Simulation summary

crystal & symmetry & system & theory & remark & isotropic ⁶¹Ni hyperfine coupling a [MHz] \\
\hline
BN & F-43m & substitutional Ni on the B site, charge +1, spin 1, about Cs symmetry, nucleus: Ni with 4 N at 1.77 Å, part of the defect and with the most spin & HSE & transition-metal guests' couplings missed their lab check; much of the isotropic part may be the PAW potential's error; the orbital term is left out, and may be large & 49.0 \\